Simulation summary

DFT-r2SCAN run on N5 Ta4 Ti1 (11-20) (space group P-62m, No. 189) finished: surface energy = 2.94 J/m²
r2SCAN+rVV10 run on S28 Ti9 (10-13) (space group P321, No. 150) finished: surface energy = 0.22 J/m²
DFT-r2SCAN run on Ga1 Pt2 Si1 (011) (space group P21/m, No. 11) finished: surface energy = 1.31 J/m²
r2SCAN+rVV10 run on Ac1 Na1 Se1 Te1 (0001) (space group R3m, No. 160) (remark: may be polar) finished: surface energy = 0.85 J/m²